According to r2SCAN on HSE06 geometries, Si-site Cu (CuSi) in zinc blende Si₀.₅Ge₀.₅ (an ordered alloy, charge -2, spin 1/2, about Cs symmetry, nucleus: Ge with 1 Cu at 2.32 Å and 3 Si at 2.37 to 2.42 Å, 3.72 Å from the atom with the most spin, mean of 2 alike) (remark: the isotropic part lacks core polarization) has an isotropic ⁷³Ge hyperfine coupling a of -23.6 MHz and an axial ⁷³Ge hyperfine coupling b (A∥ = a + 2b) of -2.87 MHz.
According to DD-PBE0 on HSE06 geometries, a vacancy–H defect pair (V(Ge)–Hᵢ) in rutile GeO₂ in P4₂/mnm, No. 136 (charge -2, spin 1/2, about Cs symmetry, nucleus: Ge with 6 O at 1.77 to 1.96 Å, 4.34 Å from the atom with the most spin) (remark: the isotropic part lacks core polarization) has an isotropic ⁷³Ge hyperfine coupling a of 1.13 MHz and an axial ⁷³Ge hyperfine coupling b (A∥ = a + 2b) of 0.01 MHz.
According to r2SCAN on HSE06 geometries, a vacancy of Ge in diamond-cubic Ge in Fd-3m (at the measured lattice, charge -2, spin 1, about C3v symmetry, nucleus: Ge with 4 Ge at 2.45 to 2.46 Å, 4.27 Å from the atom with the most spin, mean of 3 alike) (remark: the ground state is unsure; probably depends on the cell's size; sensitive to the k-mesh; the isotropic part lacks core polarization) has an isotropic ⁷³Ge hyperfine coupling a of -2.93 MHz and an axial ⁷³Ge hyperfine coupling b (A∥ = a + 2b) of -0.72 MHz.